Computed values

YLaPS [R3m], (11-20) face, 10.1 Å thin film | HSEsol+SOC | calculated band gap E<sub>g</sub> 0.00 eV